Within HISS, a complex of one oxygen vacancy and 2 hydrogen atoms near the interface of Al2O3 on Ge(001) (0.4 Å into the amorphous Al2O3 from interface 1, the upper (001) face of Ge against Al2O3) (remark: one site in one model; a metastable level in HSE06; the passivant doesn't stay bonded at the defect; includes a wider rearrangement of the stack; the same calculation in HSE06 missed its lab check) is found to have an energy of the +1/0 charge transition level above the valence-band maximum of germanium of 0.25 eV.
Within HISS, a Ge vacancy near the interface of HfO2 on Ge(001) (0.5 Å into the Ge from interface 1, the upper (001) face of Ge against HfO2, at a site bonded to 2 Ge + 2 O) (remark: one site in one model; one charge is only metastable; includes a wider rearrangement of the stack; not converged with the cell's size; the same calculation in HSE06 missed its lab check) is found to have an energy of the -1/-2 charge transition level above the valence-band maximum of germanium of 1.88 eV, an energy of the -1/-4 charge transition level above the valence-band maximum of germanium of 1.42 eV, an energy of the -2/-3 charge transition level above the valence-band maximum of germanium of 1.09 eV and an energy of the -3/-4 charge transition level above the valence-band maximum of germanium of 1.29 eV.